First-principles data

Q: What does revTPSS give for ScPb2TaO6 (P4/mmm, no. 123) (remark: doubtful)?
A: The hole mass (harmonic mean over directions) is 0.471 m_e.

Task: estimate the SCAN result for CaCu2Te2 (P-3m1, no. 164).
Answer: hole mass (harmonic mean over directions) 0.249 m_e